Relaxed structures from a DFT study of the reaction S-S + HCl → S-Cl + H-S of one molecule with one S-S bond in amorphous GeS2

They can include metastable forms, forms that only their symmetry keeps from distorting, and reference structures, such as a clean host or a free molecule. Many lattices were held, and may come from another functional. Learned potentials proposed many of the starting structures, and made any amorphous part.

A cell of the film with the gas or its products, at a minimum along the reaction's path (1 Cl, 34 Ge, 1 H and 68 S atoms), relaxed in r2SCAN+rVV10:
104
Lattice="13.929 0.1517 0.3745 0.147 13.489 0.2666 0.3714 0.2651 14.7419" pbc="T T T"
S 8.339 0.532 0.27
Ge 8.764 6.391 0.628
S 1.024 10.922 0.611
Ge 6.387 1.383 0.659
S 12.077 2.17 1.014
S 3.206 2.936 0.96
S 4.737 6.037 1.418
Ge 2.649 6.834 1.525
S 9.83 7.955 1.824
S 13.072 8.433 2.052
S 8.385 4.993 2.362
Ge 0.814 9.571 2.351
S 1.344 5.302 2.496
S 1.129 0.822 2.646
S 2.812 8.696 2.741
Ge 12.852 1.101 2.824
S 6.086 1.948 2.812
S 11.925 5.102 2.772
S 11.833 12.682 2.857
Ge 10.057 6.223 3.218
Ge 13.444 6.621 3.269
S 6.277 8.882 3.38
S 4.822 11.874 4.093
S 8.128 12.378 4.096
S 0.51 10.65 4.294
Ge 6.245 13.588 4.273
S 10.767 9.801 4.408
S 3.176 3.017 4.547
Cl 3.779 6.229 4.48
H 5.066 6.575 4.471
S 6.875 7.353 4.602
Ge 6.698 10.733 4.575
Ge 12.309 11.396 4.609
Ge 1.439 1.65 4.705
S 12.071 1.847 4.807
S 9.97 6.576 5.431
S 13.573 7.272 5.402
S 13.559 3.064 5.513
Ge 11.55 8.131 5.649
S 5.906 0.978 6.059
S 2.154 13.336 6.15
S 5.669 4.521 6.432
Ge 3.533 3.809 6.61
S 11.906 12.419 6.571
Ge 6.313 8.116 6.681
S 7.217 10.146 6.664
Ge 3.89 0.496 6.9
S 1.942 5.344 7.007
S 4.144 8.56 6.981
S 11.532 8.587 7.83
S 9.459 3.872 8.022
Ge 3.111 6.921 8.076
Ge 11.656 10.787 8.071
S 3.369 2.249 8.193
S 7.473 6.964 8.192
S 4.513 12.092 8.206
Ge 6.122 5.192 8.489
S 1.483 8.03 9.145
S 8.21 0.497 9.226
S 11.871 0.784 9.317
S 12.658 4.481 9.338
S 13.603 10.856 9.333
S 9.964 11.044 9.447
Ge 8.436 2.665 9.609
S 4.331 5.871 9.588
Ge 13.662 12.927 9.845
Ge 10.52 4.606 9.854
Ge 3.135 11.874 9.93
S 6.476 3.623 10.025
S 1.577 13.564 10.231
S 1.693 4.577 10.393
Ge 2.539 9.524 10.434
Ge 10.193 13.066 10.414
S 9.803 6.61 10.493
S 4.549 8.755 10.893
S 9.822 3.034 11.3
Ge 13.502 4.649 11.405
S 7.456 10.112 11.661
S 4.417 12.397 11.704
S 3.756 2.247 12.074
S 13.098 6.69 12.222
S 1.265 10.046 12.199
Ge 5.3 10.396 12.194
S 12.9 2.687 12.344
Ge 2.692 4.189 12.32
Ge 10.884 6.866 12.44
S 10.508 12.929 12.54
S 4.319 5.612 12.79
S 10.678 9.02 12.952
Ge 8.221 12.893 13.434
Ge 8.532 9.434 13.534
S 1.141 4.447 13.922
S 10.368 5.388 14.023
Ge 2.497 9.729 14.046
S 1.452 0.673 14.114
Ge 3.512 1.582 14.175
Ge 14.079 2.625 14.245
S 7.48 7.561 14.193
S 6.879 3.631 14.326
S 2.049 7.586 14.327
S 4.715 10.066 14.313
Ge 4.939 4.634 14.7
S 8.557 11.067 14.958
S 5.287 13.668 14.989

A cell of the film with the gas or its products, at a minimum along the reaction's path (1 Cl, 34 Ge, 1 H and 68 S atoms), relaxed in r2SCAN+rVV10:
104
Lattice="13.929 0.1517 0.3745 0.147 13.489 0.2666 0.3714 0.2651 14.7419" pbc="T T T"
S 8.229 0.321 0.429
S 4.824 13.265 0.408
Ge 8.718 6.326 0.461
Ge 6.307 1.233 0.841
S 12.006 2.109 1.037
S 1.356 10.755 0.973
S 3.101 2.78 1.066
H 6.36 10.047 1.304
S 10.027 7.831 1.475
S 4.688 5.78 1.718
Ge 2.624 6.607 1.806
S 13.143 8.345 2.208
S 8.232 5.107 2.282
S 6.178 9.133 2.287
Ge 0.921 9.361 2.646
S 1.063 0.75 2.684
S 1.227 5.101 2.688
Ge 12.793 1.036 2.833
S 11.768 5.026 2.877
S 11.9 12.564 2.854
S 6.064 1.918 2.968
Ge 9.942 6.287 3.099
S 2.783 8.295 3.244
S 7.926 9.553 3.226
Ge 13.342 6.479 3.397
S 5.217 11.809 4.17
Ge 6.188 0.19 4.345
S 10.789 9.809 4.354
S 0.518 10.528 4.514
S 3.087 2.991 4.587
Ge 1.348 1.624 4.719
Ge 12.348 11.351 4.659
S 11.98 1.767 4.809
Cl 6.079 7.264 4.781
Ge 7.2 10.935 4.793
S 8.375 12.838 4.939
S 9.597 6.78 5.255
S 13.446 3.003 5.529
S 13.319 7.102 5.541
Ge 11.349 8.104 5.648
S 2.067 13.298 6.152
S 5.702 1.095 6.33
S 5.464 4.505 6.367
Ge 3.374 3.799 6.647
S 11.846 12.393 6.584
Ge 6.164 8.135 6.747
S 1.938 5.51 6.822
S 7.289 10.039 6.865
Ge 3.682 0.519 7.046
S 4.039 8.654 7.203
S 11.328 8.568 7.826
S 9.471 3.821 7.893
Ge 11.596 10.752 8.075
Ge 3.031 6.926 8.163
S 7.358 6.883 8.158
S 3.021 2.292 8.255
S 4.361 12.103 8.313
Ge 6.002 5.13 8.411
S 8.206 0.445 9.077
S 11.863 0.752 9.279
S 12.693 4.367 9.331
S 1.379 7.92 9.315
S 13.583 10.794 9.292
Ge 8.399 2.616 9.452
S 9.959 11.025 9.51
S 4.249 5.766 9.598
Ge 10.529 4.513 9.741
Ge 13.614 12.858 9.838
S 6.396 3.48 9.852
Ge 3.025 11.783 10.052
S 9.823 6.523 10.352
Ge 10.154 13.087 10.378
S 1.474 13.457 10.382
S 1.678 4.494 10.486
Ge 2.448 9.419 10.59
S 4.47 8.636 10.951
S 9.761 2.968 11.171
Ge 13.468 4.515 11.43
S 7.4 10.098 11.536
S 4.338 12.286 11.808
S 3.712 2.123 12.177
Ge 5.271 10.292 12.186
S 13.04 6.537 12.268
Ge 10.822 6.719 12.339
S 12.853 2.552 12.352
Ge 2.668 4.077 12.423
S 1.258 9.897 12.438
S 10.433 13.054 12.513
S 10.649 8.883 12.816
S 4.3 5.486 12.95
Ge 8.515 9.361 13.358
Ge 8.156 12.908 13.407
S 10.184 5.211 13.852
S 1.08 4.311 13.987
S 7.442 7.502 14.014
S 1.365 0.521 14.164
Ge 2.565 9.561 14.233
Ge 3.432 1.432 14.272
Ge 14.011 2.492 14.268
S 4.784 9.899 14.316
S 6.794 3.454 14.456
S 2.1 7.433 14.587
S 8.668 11.016 14.757
Ge 4.875 4.474 14.87

A cell of the film with the gas or its products, at a minimum along the reaction's path (1 Cl, 34 Ge, 1 H and 68 S atoms), relaxed in r2SCAN+rVV10:
104
Lattice="13.929 0.1517 0.3745 0.147 13.489 0.2666 0.3714 0.2651 14.7419" pbc="T T T"
S 8.327 0.557 0.294
Ge 8.778 6.405 0.468
Ge 6.361 1.362 0.726
S 1.138 10.869 0.777
S 12.083 2.208 1.048
S 3.164 2.928 1
S 4.762 5.99 1.491
S 10.09 7.875 1.519
Ge 2.69 6.795 1.694
S 8.373 5.064 2.228
S 13.19 8.382 2.198
Ge 0.919 9.528 2.527
S 6.828 9.283 2.552
S 1.173 0.87 2.676
Ge 12.896 1.145 2.846
S 1.429 5.313 2.81
S 11.921 12.712 2.837
S 6.016 1.925 2.875
S 11.935 5.073 2.906
S 2.901 8.617 2.966
Ge 10.058 6.266 3.061
H 6.582 8.218 3.376
Ge 13.455 6.582 3.455
S 4.754 11.829 4.06
S 8.067 12.44 4.1
S 10.752 9.869 4.237
Ge 6.701 10.682 4.222
Ge 6.144 13.547 4.335
S 0.503 10.629 4.429
Ge 12.314 11.412 4.594
Ge 1.471 1.674 4.748
S 3.264 2.984 4.682
Cl 4.426 6.198 4.651
S 12.115 1.875 4.836
S 6.383 6.647 4.809
S 9.613 6.782 5.196
S 13.596 3.096 5.55
S 13.3 7.227 5.591
Ge 11.304 8.205 5.587
S 5.827 0.83 6.165
S 2.084 13.313 6.161
S 7.279 9.925 6.278
S 11.803 12.441 6.524
Ge 6.256 7.997 6.627
Ge 3.575 3.705 6.79
S 5.773 4.134 6.751
S 2.06 5.368 6.902
Ge 3.792 0.408 6.989
S 4.131 8.563 7.015
S 11.132 8.662 7.755
S 9.416 3.863 7.975
Ge 11.485 10.829 8.026
Ge 3.097 6.935 8.114
S 4.357 11.965 8.247
S 3.207 2.124 8.317
S 7.389 7.053 8.302
Ge 6.127 5.23 8.639
S 11.832 0.794 9.213
S 1.433 7.995 9.18
S 8.098 0.6 9.253
S 12.726 4.452 9.288
S 13.437 10.792 9.291
S 9.803 11.161 9.394
Ge 8.414 2.749 9.649
S 4.264 5.852 9.638
Ge 10.577 4.586 9.747
Ge 13.549 12.863 9.806
Ge 3.018 11.799 10.005
S 6.622 3.871 10.324
S 9.861 6.602 10.333
S 1.436 13.456 10.3
S 1.687 4.56 10.422
Ge 10.119 13.168 10.36
Ge 2.47 9.453 10.529
S 4.508 8.729 10.929
S 9.945 3.023 11.228
Ge 13.488 4.599 11.393
S 7.397 10.189 11.626
S 4.302 12.369 11.76
S 3.724 2.232 12.12
S 13.065 6.628 12.234
Ge 5.249 10.388 12.213
S 12.92 2.628 12.34
Ge 10.846 6.834 12.319
S 1.227 9.915 12.338
Ge 2.676 4.181 12.361
S 10.505 13.05 12.472
S 4.301 5.606 12.838
S 10.648 8.992 12.825
Ge 8.234 12.985 13.39
Ge 8.531 9.495 13.457
S 10.175 5.314 13.797
S 1.112 4.439 13.95
S 1.431 0.648 14.168
Ge 3.492 1.562 14.223
S 7.443 7.671 14.194
Ge 2.522 9.664 14.156
Ge 14.07 2.608 14.261
S 4.739 10.021 14.344
S 6.839 3.6 14.369
S 2.078 7.525 14.502
Ge 4.91 4.611 14.746
S 8.709 11.158 14.836
S 5.27 13.649 15.026

A cell of the film after the reaction (1 Cl, 34 Ge, 1 H and 68 S atoms), relaxed in r2SCAN+rVV10:
104
Lattice="13.929 0.1517 0.3745 0.147 13.489 0.2666 0.3714 0.2651 14.7419" pbc="T T T"
S 8.318 0.536 0.304
Ge 8.777 6.395 0.471
Ge 6.354 1.35 0.734
S 1.16 10.896 0.796
S 12.073 2.21 1.041
S 3.164 2.917 1.025
S 4.775 5.985 1.523
S 10.104 7.864 1.501
Ge 2.71 6.816 1.708
H 7.139 10.078 1.811
S 8.372 5.063 2.233
S 13.199 8.395 2.18
Ge 0.915 9.543 2.534
S 1.154 0.867 2.676
S 6.848 9.107 2.726
Ge 12.879 1.146 2.84
S 1.431 5.331 2.804
S 11.903 12.715 2.821
S 6.021 1.884 2.888
S 11.936 5.082 2.899
S 2.903 8.645 2.973
Ge 10.054 6.27 3.062
Ge 13.454 6.596 3.442
S 4.769 11.774 4.069
S 8.078 12.384 4.117
S 10.741 9.857 4.217
Ge 6.71 10.625 4.298
Ge 6.157 13.497 4.333
S 0.475 10.641 4.434
Ge 12.284 11.415 4.58
Ge 1.45 1.683 4.742
S 3.239 2.997 4.669
Cl 4.32 6.263 4.685
S 6.257 6.813 4.742
S 12.091 1.882 4.824
S 9.602 6.79 5.191
S 13.573 3.103 5.54
S 13.302 7.238 5.577
Ge 11.298 8.202 5.577
S 5.822 0.839 6.141
S 2.071 13.324 6.158
S 7.246 9.93 6.372
S 11.727 12.449 6.497
S 5.751 4.188 6.681
Ge 6.208 7.997 6.652
Ge 3.569 3.702 6.777
S 2.038 5.348 6.944
Ge 3.798 0.4 6.972
S 4.094 8.561 7.111
S 11.136 8.668 7.744
S 9.451 3.862 7.942
Ge 11.518 10.831 8.005
Ge 3.083 6.9 8.17
S 4.338 11.922 8.176
S 3.244 2.116 8.312
S 7.388 7.012 8.279
Ge 6.127 5.196 8.611
S 13.553 10.807 9.133
S 8.18 0.562 9.192
S 11.903 0.794 9.239
S 12.747 4.453 9.288
S 1.436 7.943 9.283
S 9.924 11.124 9.483
Ge 8.446 2.719 9.594
Ge 10.593 4.582 9.728
S 4.286 5.808 9.661
Ge 13.633 12.857 9.732
Ge 3.069 11.759 9.979
S 6.606 3.77 10.246
S 9.878 6.596 10.321
S 1.494 13.415 10.303
S 1.701 4.527 10.436
Ge 10.184 13.17 10.369
Ge 2.507 9.43 10.566
S 4.53 8.682 10.996
S 9.95 3.014 11.196
Ge 13.499 4.579 11.397
S 7.436 10.179 11.616
S 4.392 12.362 11.694
S 3.74 2.222 12.142
Ge 5.289 10.378 12.217
S 12.923 2.614 12.343
S 13.071 6.596 12.26
Ge 10.854 6.806 12.313
Ge 2.687 4.168 12.38
S 1.274 9.971 12.359
S 10.512 13.106 12.495
S 10.68 8.964 12.822
S 4.309 5.594 12.865
Ge 8.567 9.467 13.434
Ge 8.239 12.996 13.383
S 10.144 5.297 13.784
S 1.123 4.432 13.966
S 1.427 0.646 14.17
Ge 3.489 1.556 14.242
S 7.444 7.69 14.217
Ge 2.557 9.698 14.179
Ge 14.068 2.608 14.265
S 6.838 3.593 14.391
S 4.774 10.076 14.36
S 2.124 7.555 14.504
Ge 4.91 4.606 14.778
S 8.778 11.146 14.802
S 5.266 13.638 15.033
